First-principles data

formula	symmetry	method	K<sub>0</sub> [GPa]
Cu<sub>2</sub>Ag<sub>7</sub>	C2/m	PBEsol	126